Calculated properties

* TaPtSe4 (P2/m): r2SCAN+rVV10 (remark: doubtful: it includes the strain energy of another functional's geometry) E_form -0.6 eV atom⁻¹
* TaMoC2 (Pmm2): DFT (PBEsol) E_form -0.2 eV atom⁻¹